bilayer of PtSSe (S-Pt-Se from the bottom) on PtSSe (Se-Pt-S from the bottom) sliding from AcB CaB to AcB AbC stacking, atomic planes listed from the bottom, A/B/C for anions and a/b/c for cations | optB86b-vdW (remark: the same calculation in r2SCAN+rVV10 missed its lab check; sensitive to the choice of valence shells) | Frenkel–Kontorova width of a shear-type domain wall: 2.76 nm